Calculated properties

hydroxylated monoclinic HfO2(-111), with 2.3 terminal OH and 2.3 bridging OH per nm², surface O atom (bonded to 3 Hf, and to Si of the adsorbate; 1.4 Å below the adsorbate-free surface's top heavy atom) beside intact adsorbed SiH3(NMe2), coverage 0.76 per nm² / r2SCAN+rVV10 / distance from O to its nearest bonded Hf neighbour: 2.17 Å / length of the longest oxygen–hafnium bond: 2.24 Å / oxygen–silicon bond distance to the adsorbate: 1.80 Å